{"compound": "a shorted capacitor of polar (Pca21) Hf0.5Zr0.5O2 (001) between W(110) electrodes", "system": "8 cation planes thick, ordered alloy, bcc W strained to fit the film, abrupt single-domain model, polarization counted from cubic fluorite, with Ta in place of the metal of the electrode's first plane at its top interface, polarized toward the top interface, at the interface that the polarization points away from", "method": "r2SCAN+rVV10", "remark": "not checked against measurements", "density of atomic contacts across the interface between film-side Hf and electrode-side W [per nm²]": 15.1, "minimum distance between Hf in the film and W in the electrode [Å]": 2.94, "avg. contact length, film Hf to electrode W [Å]": 3.51}